## Al₄PBi₂Sb [P3m1, trigonal], neutral antimony monovacancy, 32 atoms per supercell
PBE+D3(BJ) results
DOS near EF (about ±0.4 eV): 0.227 states/eV per atom

## 3C-Ag, neutral nitrogen in an interstitial position, 27 atoms per supercell
PBE+D4 results
remark: doubtful: the k-mesh, or the interpolation on it, may be too coarse
DOS near EF (about ±0.4 eV): 0.326 states/eV per atom

## zirconium nitride (ZrN) [Immm, orthorhombic], hafnium replacing zirconium, 12.5% Hf doping, +3% biaxial strain in the (110) plane
GGA-PBEsol results
DOS near EF (about ±0.4 eV): 0.319 states/eV per atom

## Hf2Ge [I4/mcm]
GGA-PBE results
DOS near EF (about ±0.4 eV): 0.427 states/eV per atom

## molybdenum vanadium sulfide (MoVS₄) [P6̄m2, hexagonal], indium replacing vanadium, 1 in every 4 substituted
PBE+D3(BJ) results
DOS near EF (about ±0.4 eV): 0.399 states/eV per atom
spin polarization ratio near the Fermi energy: 12.69 %
total spin moment ms of the cell: 1.342 μB
largest on-site spin moment: 0.411 μB

## Zr₂CSn MAX phase
GGA-PBE results
DOS near EF (about ±0.4 eV): 0.388 states/eV per atom

## nickel boride (Ni₂B) [I4/mcm, tetragonal], zinc replacing nickel, 1 in every 16 substituted
AM05 results
DOS near EF (about ±0.4 eV): 0.541 states/eV per atom

## tungsten titanium molybdenum oxide (W₂TiMoO₈) [Cm, monoclinic], nitrogen replacing oxygen (site 6 of 8), x_N = 6.25%
r²SCAN results
DOS near EF (about ±0.4 eV): 0.202 states/eV per atom

## CSi7 [Amm2]
revPBE results
DOS near EF (about ±0.4 eV): 0.106 states/eV per atom

## HfZr2S2Se2Te2 [C2]
optB88-vdW results
DOS near EF (about ±0.4 eV): 0.138 states/eV per atom

## Mo₆IrPt intermetallic [Pm3̄, cubic], neutral molybdenum monovacancy, 32 atoms per supercell
GGA-PBEsol results
DOS near EF (about ±0.4 eV): 1.032 states/eV per atom

## inverse Heusler Mn2RuSi [F-43m]
GGA-PBEsol results
remark: doubtful
DOS near EF (about ±0.4 eV): 0.481 states/eV per atom
spin polarization ratio near the Fermi energy: 70.57 %
largest on-site spin moment: 2.515 μB

## InTi₄C₂Sb [P6̄m2, hexagonal], neutral titanium-on-antimony antisite, 32 atoms per supercell
r²SCAN results
DOS near EF (about ±0.4 eV): 0.539 states/eV per atom

## L12 Cu3Pd [Pm-3m]
GGA-PBE results
DOS near EF (about ±0.4 eV): 0.359 states/eV per atom
isotropically averaged Drude plasma energy: 6.844 eV
direction-averaged ρλ: 8.216 10⁻¹⁶ Ω m²
mixing energy relative to Pd and Cu in the Fm3̄m structure: -99.22 meV/atom

## Ga₂In₃AsSb₄ [R3m, rhombohedral]
GGA-PBEsol results
DOS near EF (about ±0.4 eV): 0.091 states/eV per atom

## NbHfCN [P3m1, trigonal], hydrogen replacing nitrogen, 1 in every 9 substituted
GGA-PBEsol results
DOS near EF (about ±0.4 eV): 0.260 states/eV per atom